First-principles data

We ran PET-OMat-S (machine-learned potential) on the (1 1 0) facet of Hf2FeCu intermetallic (Fm-3m, cubic) (slab thickness = 6.7 Å) and found that its surface energy is 1.68 J/m2.
When epsilon-FeSi-type nickel monosilicide(0 0 1) surface (slab thickness = 4.5 Å) is calculated with DFT-PBEsol, the surface energy is 1.20 J/m2.
When the (1 1 1) facet of vacancy-ordered double perovskite potassium hexachlorotitanate(IV) (Fm-3m, cubic) (slab thickness = 11.2 Å) is calculated with r²SCAN+rVV10, the surface energy is 0.16 J/m2.
We ran PBEsol+SOC on the (0 0 1) facet of potassium monouranate (K2UO4) (I4/mmm, tetragonal) (slab thickness = 19.8 Å) (remark: doubtful: it includes the strain energy of another functional's geometry) and found that its surface energy is 0.21 J/m2.
When the (100) surface of MgZr2Sn (I4/mmm) (8.6 Å film) is calculated with DFT-PBEsol, the surface energy is 1.42 J/m2.
We ran DFT-HSE06 on the (0 0 1) facet of Sc3Ir2Ga4 intermetallic (C2/m, monoclinic) (slab thickness = 13.9 Å) (remark: doubtful: it includes the strain energy of another functional's geometry) and found that its surface energy is 1.48 J/m2.
When the (1 0 1) facet of Ti4MoIr5 intermetallic (P4/mmm, tetragonal) (slab thickness = 8.5 Å) is calculated with r²SCAN+SOC (remark: doubtful: it includes the strain energy of another functional's geometry), the surface energy is 2.72 J/m2.
We ran DFT-r2SCAN on Rb2GeClBr3(1 0 0) surface (Immm, orthorhombic) (slab thickness = 12.9 Å) and found that its surface energy is 0.17 J/m2.